With ωB97X-D3(BJ), we obtain for the gas-phase silylation Pt(acac)2 + Si2H6 → Pt(SiH3)(acac) + SiH3OC(CH3)(CHC(CH3)(O)) (acac: acetylacetonate) (remark: a species has a lower, rearranged form) an interatomic distance R(Pt-Si) of the newly created bond in the first product of 2.13 Å, a MBO(Pt–Si) for the new bond in the first product of 1.51 and a Hirshfeld atomic charge of platinum in product 1 of 0.11 e.